DFT results

CaSrP$_{4}$O$_{8}$ in Cm | mBJ | calculated electronic band gap 4.88 eV
Mg2ZnAl in Amm2 | HSE06 | calculated electronic band gap 0.00 eV